First-principles data

DFT-HSE06 run on magnesium nickel tantalum oxide Mg2NiTa2O8 (C2/m, #12) finished: calculated lowest direct bandgap = 3.90 eV, calculated SOC-corrected band gap = 3.89 eV
HSE06+D3 run on Si2Se (P21212, #18) finished: calculated lowest direct bandgap = 0.77 eV, calculated density = 3.64 g/cm³, energy above the convex hull of competing phases = 144 meV/atom
HSEsol run on silver mercury aluminum telluride AgHg2AlTe4 (I-42m, #121) finished: calculated lowest direct bandgap = 0.94 eV, calculated SOC-corrected band gap = 0.67 eV, calculated density = 6.83 g/cm³, energy above the convex hull of competing phases = 3 meV/atom
HSEsol run on GaPSe2S2 (P222, #16) finished: calculated lowest direct bandgap = 2.90 eV, calculated density = 3.11 g/cm³, energy above the convex hull of competing phases = 35 meV/atom
DFT-HSE06 run on sodium indium chloride NaInCl3 (P21, #4) finished: calculated lowest direct bandgap = 3.56 eV
DFT-HSE06 run on lithium cerium fluoride LiCeF5 (I41/a, #88) finished: calculated lowest direct bandgap = 4.52 eV, calculated SOC-corrected band gap = 4.32 eV
DFT-HSE06 run on pyrochlore lutetium titanate (Fd-3m, #227) finished: calculated lowest direct bandgap = 4.36 eV, calculated SOC-corrected band gap = 4.32 eV
DFT-HSE06 run on BiLuSrBaO6 (F-43m, #216) finished: calculated lowest direct bandgap = 3.59 eV
DFT-HSE06 run on Mg3HgS4 (P-43m) finished: calculated lowest direct bandgap = 2.99 eV, calculated density = 3.56 g/cm³, energy above the convex hull of competing phases = 17 meV/atom
DFT-HSE06 run on calcium zirconium nitride Ca4ZrN4 (P-1, #2) finished: calculated lowest direct bandgap = 2.27 eV
DFT-HSE06 run on scheelite-type strontium molybdate (I41/a, #88) finished: calculated lowest direct bandgap = 5.41 eV, calculated SOC-corrected band gap = 5.41 eV, calculated density = 4.65 g/cm³, energy above the convex hull of competing phases = -267 meV/atom [experiment: density 4.662 g/cm³ (298 K)]
DFT-HSE06 run on strontium aluminum tantalum oxide SrAlTaO5 (C2/c, #15) finished: calculated lowest direct bandgap = 5.63 eV, calculated SOC-corrected band gap = 5.47 eV